DFT results

Calculations on Ti2TaIr (space group P4/mmm) with BEEF-vdW yield an enthalpy of formation of -0.49 eV per atom.

Calculations on Y$_3$Mn$_2$In$_3$ intermetallic (space group P-62m) with SevenNet-l3i5 (machine-learned potential) (remark: doubtful: it relaxed to a cell whose proportions differ from the given one's by over 8%) yield an enthalpy of formation of -0.22 eV per atom.